First-principles data

Q: What does PBEsol on HSE06 geometries give for the nitrogen-titanium pair (N_i–Ti_Si) in 4H-SiC (4H polytype, charge 0, spin 1/2, on the quasi-cubic site of Si, about Cs symmetry, nucleus: C with 4 Si at 1.85 to 1.90 Å, 2.56 Å from the atom with the most spin, mean of 2 alike)?
A: The isotropic ¹³C hyperfine coupling a is 17.1 MHz, the axial ¹³C hyperfine coupling b (A∥ = a + 2b) is 3.60 MHz and the net spin on the atom (in its Voronoi cell) is 0.033 electrons.

Q: What does PBEsol on HSE06 geometries give for the carbon-arsenic pair (C_i–As_C) in C (Fd-3m) (charge 0, spin 1/2, about Cs symmetry, nucleus: C with 4 C at 1.38 to 1.55 Å, 1.38 Å from the atom with the most spin) (remark: its atoms moved far from the named sites)?
A: The isotropic ¹³C hyperfine coupling a is -17.6 MHz, the axial ¹³C hyperfine coupling b (A∥ = a + 2b) is -1.92 MHz and the net spin on the atom (in its Voronoi cell) is 0.011 electrons.